Simulation summary

crystal & symmetry & system & functional & remark & result \\
\hline
diamond cubic silicon & #227 & Bi(Si)–Te(Si), ground-state configuration in each charge state & r2SCAN & - & lowest principal value of the force dipole tensor at defect charge q = +1, Fermi level at the top of the valence band (positive when it dilates the crystal) 14.8 eV; intermediate principal value of the force dipole tensor (elastic dipole, positive for dilation of the crystal) in the +1 charge state, EF at the valence band top 14.8 eV; maximum eigenvalue of the elastic dipole tensor Pij for q = +1 and EF = E_VBM (positive = expansive) 19.9 eV \\
the reactant complex of the gas-phase protolysis RhCl3F3 + HCl → RhCl4F2 + HF & - & quartet & r2SCAN-D4//ωB97X-D3(BJ) & not checked against measurements; a ground state's spin is unsure; a species has a lower, rearranged form & ΔH_298 with respect to the isolated reactants -35.6 kJ/mol \\
magnesia & #225 & B(Mg)–Li(Mg), charge -1, spin 1/2, about Cs symmetry, nucleus: O with 5 Mg at 1.96 to 2.05 Å, 2.8 Å from the atom with the most spin, mean of 2 alike & DD-PBE0 on HSE06 geometries & - & isotropic ¹⁷O hyperfine constant A_iso -39.4 MHz; A_dip(¹⁷O) (A∥ = A_iso + 2A_dip) -4.30 MHz; electric quadrupole interaction constant eQV_zz/h of O-17 1.69 MHz; spin-up minus spin-down electron count in the atom's Voronoi cell 0.039 electrons \\
one adsorbed Zn atom on an Os(0001) substrate & - & - & RPBE & the same calculation in r2SCAN+rVV10 missed its lab check on metal adatoms & adsorption energy referenced to the isolated gas-phase atom (negative if bound) -1.247 eV \\
diamond-cubic Ge & Fd-3m & In on Ge's site next to interstitial Li, at the measured lattice, charge 0 & r2SCAN & - & mean Bader charge per atom for 3 Ge atoms lying 2.4 Å from the defect center -0.19 e; mean Bader charge per atom for 3 Ge atoms lying 3.3 Å from the defect center -0.13 e; mean Bader charge per atom for 4 Ge atoms lying 3.8 Å from the defect center -0.08 e; Bader partial charge q on one germanium atom lying 4.2 Å from the defect center 0.01 e; mean Bader charge per atom for 3 Ge atoms lying 5.0 Å from the defect center 0.01 e \\
hexagonal La2O3 & P-3m1 & interstitial Ta & r2SCAN & the spin is unsure; a lower state may be missing & m_loc(Ta), q = 0, PAW-sphere projection 0.52 Bohr magnetons \\
zinc-blende InP & F-43m & Mn on In's site, charge -1, spin 5/2, about Td symmetry, nucleus: In with 4 P at 2.55 to 2.56 Å, 8.35 Å from the atom with the most spin, mean of 12 alike & HSE06 & - & spin-up minus spin-down electron count in the atom's Voronoi cell 0.001 electrons \\
2H-aluminum nitride & - & Mg(Al)–Mg(Al), charge +1, spin 3/2, about C1 symmetry, nucleus: Mg with 4 N at 1.97 to 2.13 Å, part of the defect, 2.05 Å from the atom with the most spin & HSE06 & the isotropic part lacks core polarization & smallest-magnitude principal value of the ²⁵Mg hyperfine tensor 3.60 MHz; principal value of A(²⁵Mg) with the second-largest magnitude 5.13 MHz; largest-magnitude principal value of the ²⁵Mg hyperfine tensor 6.46 MHz \\